compound; symmetry; system; theory; electron affinity [eV]
Al5P2As3; Cm; (010) surface, 4.0 Å film; HSE03; 3.57